Compound	Method	Remark	Ea for hopping along the fast-diffusion direction [eV]
one Co atom adsorbed on the Cu(111) slab with an applied equibiaxial tensile strain of 1.5%	RPBE	not checked against measurements	0.047